Calculated properties

freestanding (001)-oriented Hf0.5Zr0.5O2 thin film 2 cation layers thick, cut from the ferroelectric orthorhombic Pca2_1 phase, polar axis c, Hf and Zr in alternate planes, 1×2 cell, with 1 × (O²⁻ added on the positive face and O²⁻ taken off on the negative face) per 53 Å² cell, faces named by its polarization as cut
functional: HSE06 on r2SCAN+rVV10 geometries
remark: not checked against measurements; the film left that phase as it relaxed, and what it became depends on the search
slab energy in excess of the bulk crystal divided by the total area of both surfaces: 1.077 J/m^2
energy difference E − E_m (m: bulk monoclinic P21/c phase): 956.3 meV per cation
E_vac(P+ face) − E_vac(P− face): 0.00 eV

a free-standing (111) film of 5 cation layers cut from cubic P-43m HfO2, at -6% biaxial strain, bare, held to its symmetry
functional: PBEsol on r2SCAN+rVV10 geometries
remark: not checked against measurements; includes the effect of the field from its faces' net charge; keeps its phase only while its symmetry is held
surface excess energy per unit area, averaged over both sides and referenced to the equally strained crystal: 0.718 J/m^2
energy with respect to strain-free monoclinic bulk (P21/c): 481.2 meV per cation